Computed values

crystal & symmetry & system & theory & result \\
\hline
intermetallic W$_2$Ru$_5$Ni & Amm2 & - & PBEsol & DOS within ~0.2 eV of E$_F$ 0.673 states/eV per atom; isotropic shear modulus μ (Hill approximation) 173.9 GPa; Hill-averaged Young's modulus 443.7 GPa; isotropic Poisson ratio (VRH) 0.276; polycrystalline longitudinal sound velocity 6.267 km s⁻¹; transverse sound velocity v$_t$ of the polycrystalline aggregate 3.485 km s⁻¹ \\
La4CoAg2 & C2/m & at 2 GPa & r2SCAN & DOS within ~0.2 eV of E$_F$ 0.884 states/eV per atom \\